Simulation summary

compound, case, functional, remark, adsorption energy (negative if bound) [eV]
AlMe2Cl adsorbed on α-cristobalite SiO2(101) with 4.9 single silanols per nm², "coverage 0.61 per nm², intact", r2SCAN+rVV10, "this method missed its lab check; counts from the monomer, though the vapour can be largely dimers", -1.45